Calculated properties

compound & system & method & remark & energy per unit area for upward polarization relative to downward [J/m^2] \\
\hline
t-PbTiO$_{3}$(001) (space group P4mm) between Ru-terminated RuAl(001) electrodes in short circuit & 16 cation layers, TiO$_{2}$ below, PbO above, CsCl-type RuAl lattice-matched to the film, abrupt interfaces, monodomain & PBEsol with a finer k-mesh on r2SCAN+rVV10 geometries & not checked against measurements; the electrode is strained by up to 8.0%; an energy is sensitive to spin & 0.41 \\
short-circuited TiN(111)/Hf$_{0.5}$Zr$_{0.5}$O$_{2}$(001)/TiN(111) capacitor with a polar Pca2_1 film and Ti-terminated electrodes & 8 cation planes thick, ordered alloy, rock-salt TiN strained to fit the film, abrupt single-domain model, polarization counted from cubic fluorite, with Al in place of the metal of the electrode's first plane at its top interface & spin-polarized r2SCAN+rVV10 on geometries relaxed without spin & not checked against measurements & 0.17 \\
(0001)-oriented wurtzite Al$_{0.67}$Sc$_{0.33}$N between shorted (110)-oriented molybdenum electrodes & 8 cation planes thick, ordered alloy with zigzag chains of the rarer cation, bcc Mo strained to fit the film, abrupt single-domain model, with Hf in place of all the outermost cations at its top interface & PBEsol with a finer k-mesh on r2SCAN+rVV10 geometries & not checked against measurements & -1.02 \\
polar Pca2_1 ZrO$_{2}$(111) slab between the (0001) faces of two ruthenium electrodes shorted together & 6 cation planes thick, hcp Ru strained to fit the film, abrupt single-domain model, polarization counted from cubic fluorite, with 1/2 N added for each outermost cation at its top interface & PBEsol with a finer k-mesh on r2SCAN+rVV10 geometries & not checked against measurements & -0.44 \\